compound & space group & system & method & remark & result \\
\hline
β-ZrSi & Cmcm & - & PBEsol & not checked against measurements & areal ballistic conductance for transport normal to the (111) plane 0.318 ×10¹⁵ S/m²; ballistic conductance per area, mean over all planes 0.330 ×10¹⁵ S/m² \\
polar Pca2₁ phase of HfO2 with 3.12 cat.% Mg and compensating vacancies on 1.56% of O sites & - & (111) thin film, in-plane biaxial strain +3%, one Hf31MgO63 quasirandom supercell, homogeneous ferroelectric switching along the Pbcm path in which O²⁻ penetrates the cation planes & HSE06 on r2SCAN+rVV10 geometries & not checked against measurements & ferroelectric switching energy barrier 198.8 meV per formula unit \\